Calculated properties

Al2As2GaP (space group #156), P = 1 GPa | mBJ | calculated direct gap Eg,dir 2.294 eV